RbK5P2 in P3m1 / DFT-HSE06 / calculated electronic band gap 0.76 eV
Sn₄Se₃SC₄N₄F₄ in Pm, #6, +1.5% (001) biaxial strain / DFT-HSE06 / calculated electronic band gap 3.30 eV